Computed values

Task: estimate the a collision-limit estimate on ωB97M(2)//PBE0-D3(BJ) with Lindemann falloff result for the gas-phase reaction CH3NHCN → CH3 + NHCN (remark: not checked against measurements).
Answer: log10 of an upper bound on the rate constant in s⁻¹ at 300 °C, in 100 Pa of N2 -12.5